Calculated properties

According to HSE06 (partly with r²SCAN force constants) + T-matrix and Boltzmann transport, Be_Zn in IGZO [R3m] (ordered model, neutral, 1e20 defects/cm³, 300 K, relaxation-time approximation) (remark: the same calculation in r2SCAN missed its lab check; the real, disordered material conducts heat much less well) has a cutoff phonon mean free path for 50% accumulation of κ_lat of 170 nm.